1. Cu₂AsO₄ in I4₁/amd, No. 141: r2SCAN+U unscreened plasma energy of free electrons 1.99 eV, least unscreened plasma energy over polarisations 0.39 eV, lowest plasmon 1.23 eV, width of clear window above plasmon 1.08 eV, sunlight absorbed by an opaque piece 78 %, daylight through a 10 nm film 89 %
2. Au₂Pd₆Nb in P4₂/mnm, No. 136: DFT (r2SCAN) unscreened plasma energy of free electrons 4.09 eV, plasmonic quality −ε1/ε2 at 633 nm 0.02, sunlight absorbed by an opaque piece 36 %, daylight through a 10 nm film 13 %, width of hyperbolic range 0.00 eV, mean interband ε2 from 800 to 2500 nm 41
3. Ca2AgAu3 in Cm: DFT (r2SCAN) unscreened plasma energy of free electrons 4.96 eV, least unscreened plasma energy over polarisations 4.40 eV, lowest plasmon 8.36 eV, plasmonic quality −ε1/ε2 at 633 nm 0.17, sunlight absorbed by an opaque piece 38 %, daylight through a 10 nm film 31 %
4. InNi₄Zr in F4̄3m, No. 216: DFT (r2SCAN) unscreened plasma energy of free electrons 3.09 eV, lowest plasmon 14.29 eV, plasmonic quality −ε1/ε2 at 633 nm 0.13, sunlight absorbed by an opaque piece 39 %, daylight through a 10 nm film 23 %, mean interband ε2 from 800 to 2500 nm 46
5. Al₂MnTi in Cmcm, No. 63: DFT (r2SCAN) unscreened plasma energy of free electrons 2.93 eV, least unscreened plasma energy over polarisations 2.09 eV, lowest plasmon 16.51 eV, sunlight absorbed by an opaque piece 45 %, daylight through a 10 nm film 22 %, width of hyperbolic range 0.00 eV
6. Au₄Ag₂Ca₃ in C2/m, No. 12: DFT (r2SCAN) unscreened plasma energy of free electrons 4.99 eV, least unscreened plasma energy over polarisations 4.09 eV, lowest plasmon 8.40 eV, plasmonic quality −ε1/ε2 at 633 nm 0.50, sunlight absorbed by an opaque piece 37 %, daylight through a 10 nm film 37 %
7. Sn₂PtPd₂ in Cmc2₁, No. 36: DFT (r2SCAN) unscreened plasma energy of free electrons 4.83 eV, least unscreened plasma energy over polarisations 3.50 eV, lowest plasmon 14.28 eV, plasmonic quality −ε1/ε2 at 633 nm 0.12, sunlight absorbed by an opaque piece 40 %, daylight through a 10 nm film 23 %
8. ZnPd₂La in R3̄m, No. 166: DFT (r2SCAN) unscreened plasma energy of free electrons 4.70 eV, least unscreened plasma energy over polarisations 3.46 eV, lowest plasmon 8.88 eV, plasmonic quality −ε1/ε2 at 633 nm 0.40, sunlight absorbed by an opaque piece 40 %, daylight through a 10 nm film 39 %
9. In₂Y₄CN in P3̄m1, No. 164: DFT (r2SCAN) unscreened plasma energy of free electrons 3.65 eV, least unscreened plasma energy over polarisations 0.65 eV, lowest plasmon 12.53 eV, sunlight absorbed by an opaque piece 49 %, daylight through a 10 nm film 38 %, width of hyperbolic range 0.02 eV
10. Sn₄Mg₄Ca₃ in Immm, No. 71: DFT (r2SCAN) unscreened plasma energy of free electrons 1.60 eV, least unscreened plasma energy over polarisations 0.87 eV, lowest plasmon 12.29 eV, sunlight absorbed by an opaque piece 49 %, daylight through a 10 nm film 11 %, width of hyperbolic range 0.11 eV
11. SnCd₂Th in P4/mmm, No. 123: DFT (r2SCAN) unscreened plasma energy of free electrons 5.17 eV, least unscreened plasma energy over polarisations 4.98 eV, lowest plasmon 12.83 eV, plasmonic quality −ε1/ε2 at 633 nm 0.66, sunlight absorbed by an opaque piece 34 %, daylight through a 10 nm film 29 %
12. GaMgLa₂ in Cmcm, No. 63: DFT (r2SCAN) unscreened plasma energy of free electrons 2.80 eV, least unscreened plasma energy over polarisations 1.97 eV, lowest plasmon 11.37 eV, plasmonic quality −ε1/ε2 at 633 nm 0.15, sunlight absorbed by an opaque piece 38 %, daylight through a 10 nm film 19 %
13. PdNb₈Si₂Sb₄ in I4̄2m, No. 121: DFT (r2SCAN) unscreened plasma energy of free electrons 3.05 eV, least unscreened plasma energy over polarisations 2.94 eV, lowest plasmon 19.48 eV, sunlight absorbed by an opaque piece 45 %, daylight through a 10 nm film 21 %, width of hyperbolic range 0.00 eV
14. In₄Ag₆Ba in P6̄, No. 174: DFT (r2SCAN) unscreened plasma energy of free electrons 5.08 eV, least unscreened plasma energy over polarisations 4.73 eV, lowest plasmon 8.94 eV, plasmonic quality −ε1/ε2 at 633 nm 1.1, sunlight absorbed by an opaque piece 26 %, daylight through a 10 nm film 33 %
15. Rh₄NbTi₅ in P4/mmm, No. 123: DFT (r2SCAN) unscreened plasma energy of free electrons 4.24 eV, least unscreened plasma energy over polarisations 2.11 eV, lowest plasmon 11.11 eV, sunlight absorbed by an opaque piece 40 %, daylight through a 10 nm film 26 %, width of hyperbolic range 0.00 eV
16. Rh₅Te₈ in P3̄m1, No. 164: DFT (r2SCAN) unscreened plasma energy of free electrons 2.95 eV, least unscreened plasma energy over polarisations 2.69 eV, lowest plasmon 18.79 eV, plasmonic quality −ε1/ε2 at 633 nm 0.09, sunlight absorbed by an opaque piece 43 %, daylight through a 10 nm film 27 %
17. ZrSc₃P₃ in P2₁3, No. 198: DFT (r2SCAN) unscreened plasma energy of free electrons 1.72 eV, lowest plasmon 17.89 eV, plasmonic quality −ε1/ε2 at 633 nm 0.09, sunlight absorbed by an opaque piece 49 %, daylight through a 10 nm film 41 %, mean interband ε2 from 800 to 2500 nm 34
18. Ti₅C₄O in Immm, No. 71: DFT (r2SCAN) unscreened plasma energy of free electrons 4.29 eV, least unscreened plasma energy over polarisations 2.74 eV, lowest plasmon 11.93 eV, sunlight absorbed by an opaque piece 51 %, daylight through a 10 nm film 39 %, width of hyperbolic range 0.00 eV
19. Hf₂GeN in P6₃/mmc, No. 194: DFT (r2SCAN) unscreened plasma energy of free electrons 6.12 eV, least unscreened plasma energy over polarisations 4.11 eV, plasmonic quality −ε1/ε2 at 633 nm 0.18, sunlight absorbed by an opaque piece 37 %, daylight through a 10 nm film 25 %, mean interband ε2 from 800 to 2500 nm 31
20. Al₅Ag₅Ca₂ in Amm2, No. 38: DFT (r2SCAN) unscreened plasma energy of free electrons 3.36 eV, least unscreened plasma energy over polarisations 3.23 eV, lowest plasmon 11.26 eV, plasmonic quality −ε1/ε2 at 633 nm 0.11, sunlight absorbed by an opaque piece 39 %, daylight through a 10 nm film 19 %
21. Al₄Pt₃Y₂Ge in P4̄m2, No. 115: DFT (r2SCAN) unscreened plasma energy of free electrons 4.80 eV, least unscreened plasma energy over polarisations 2.77 eV, lowest plasmon 16.32 eV, plasmonic quality −ε1/ε2 at 633 nm 0.29, sunlight absorbed by an opaque piece 37 %, daylight through a 10 nm film 28 %
22. Ba2PdSi3 in Fmmm: DFT (r2SCAN) unscreened plasma energy of free electrons 2.68 eV, least unscreened plasma energy over polarisations 1.45 eV, lowest plasmon 11.50 eV, sunlight absorbed by an opaque piece 57 %, daylight through a 10 nm film 54 %, width of hyperbolic range 0.00 eV
23. AgMg₄ in I4/m, No. 87: DFT (r2SCAN) unscreened plasma energy of free electrons 6.66 eV, least unscreened plasma energy over polarisations 6.22 eV, lowest plasmon 10.61 eV, plasmonic quality −ε1/ε2 at 633 nm 1.9, sunlight absorbed by an opaque piece 16 %, daylight through a 10 nm film 19 %
24. In₅La₄Sr in P4/mmm, No. 123: DFT (r2SCAN) unscreened plasma energy of free electrons 3.15 eV, least unscreened plasma energy over polarisations 2.59 eV, lowest plasmon 10.16 eV, plasmonic quality −ε1/ε2 at 633 nm 0.22, sunlight absorbed by an opaque piece 39 %, daylight through a 10 nm film 22 %